DFT results

glassy Si–Y–Al–O–N (28.9 at.% Si, 8.4 at.% Y, 2.8 at.% Al, 29.9 at.% O and 29.9 at.% N)
functional: r2SCAN+rVV10
remark: a learned potential made the glass
harmonic heat capacity at 500 K: 0.790 J/g·K
harmonic heat capacity at 600 K: 0.839 J/g·K

amorphous cobalt-iron-tantalum-boron alloy (40 at.% Co, 29 at.% Fe, 5 at.% Ta and 26 at.% B)
functional: r²SCAN
remark: a learned potential made the glass
harmonic heat capacity at 500 K: 0.451 J/g·K
harmonic heat capacity at 600 K: 0.460 J/g·K

amorphous Fe69B18Nb7Ge6
functional: r²SCAN
remark: a learned potential made the glass
harmonic heat capacity at 100 K: 0.223 J/g·K
harmonic heat capacity at 150 K: 0.314 J/g·K
harmonic heat capacity at 200 K: 0.367 J/g·K
harmonic heat capacity at 250 K: 0.399 J/g·K
harmonic heat capacity at 300 K: 0.420 J/g·K
harmonic heat capacity at 400 K: 0.445 J/g·K

amorphous Ge31As28Se41
functional: r2SCAN+rVV10
remark: a learned potential made the glass
harmonic heat capacity at 500 K: 0.322 J/g·K
harmonic heat capacity at 600 K: 0.324 J/g·K

amorphous germanium-selenium-sulfur (25 at.% Ge, 46 at.% Se and 29 at.% S)
functional: r2SCAN+rVV10
remark: a learned potential made the glass
harmonic heat capacity at 500 K: 0.379 J/g·K
harmonic heat capacity at 600 K: 0.382 J/g·K

amorphous silicon-tellurium-sulfur (46 at.% Si, 14 at.% Te and 40 at.% S)
functional: r2SCAN+rVV10
remark: a learned potential made the glass
harmonic heat capacity at 100 K: 0.254 J/g·K
harmonic heat capacity at 150 K: 0.342 J/g·K
harmonic heat capacity at 200 K: 0.406 J/g·K
harmonic heat capacity at 250 K: 0.450 J/g·K
harmonic heat capacity at 300 K: 0.480 J/g·K
harmonic heat capacity at 400 K: 0.515 J/g·K

a-Nb$_{18.7}$W$_{6.7}$Si$_{2.5}$O$_{72}$
functional: r2SCAN+rVV10
remark: a learned potential made the glass; the cells have voids
harmonic heat capacity at 500 K: 0.514 J/g·K
harmonic heat capacity at 600 K: 0.534 J/g·K

amorphous Zr60Si27Sr13 oxide
functional: r2SCAN+rVV10
remark: a learned potential made the glass
harmonic heat capacity at 100 K: 0.199 J/g·K
harmonic heat capacity at 150 K: 0.305 J/g·K
harmonic heat capacity at 200 K: 0.387 J/g·K
harmonic heat capacity at 250 K: 0.450 J/g·K
harmonic heat capacity at 300 K: 0.497 J/g·K
harmonic heat capacity at 400 K: 0.561 J/g·K

amorphous germanium-antimony-selenium (35 at.% Ge, 35 at.% Sb and 30 at.% Se)
functional: r2SCAN+rVV10
remark: a learned potential made the glass
harmonic heat capacity at 100 K: 0.199 J/g·K
harmonic heat capacity at 150 K: 0.232 J/g·K
harmonic heat capacity at 200 K: 0.248 J/g·K
harmonic heat capacity at 250 K: 0.256 J/g·K
harmonic heat capacity at 300 K: 0.261 J/g·K
harmonic heat capacity at 400 K: 0.265 J/g·K

amorphous tungsten-yttrium-zirconium-aluminum alloy (51 at.% W, 20 at.% Y, 17 at.% Zr and 12 at.% Al)
functional: r²SCAN
remark: a learned potential made the glass
harmonic heat capacity at 100 K: 0.133 J/g·K
harmonic heat capacity at 150 K: 0.160 J/g·K
harmonic heat capacity at 200 K: 0.172 J/g·K
harmonic heat capacity at 250 K: 0.178 J/g·K
harmonic heat capacity at 300 K: 0.182 J/g·K
harmonic heat capacity at 400 K: 0.186 J/g·K

a-Ti$_{29.9}$Al$_{4.1}$O$_{66}$
functional: r2SCAN+rVV10
remark: a learned potential made the glass
harmonic heat capacity at 500 K: 0.836 J/g·K
harmonic heat capacity at 600 K: 0.870 J/g·K

a-Zn$_{27.6}$W$_{8.1}$In$_{4.9}$O$_{59.3}$
functional: r2SCAN+rVV10
remark: a learned potential made the glass
harmonic heat capacity at 100 K: 0.199 J/g·K
harmonic heat capacity at 150 K: 0.275 J/g·K
harmonic heat capacity at 200 K: 0.332 J/g·K
harmonic heat capacity at 250 K: 0.373 J/g·K
harmonic heat capacity at 300 K: 0.404 J/g·K
harmonic heat capacity at 400 K: 0.444 J/g·K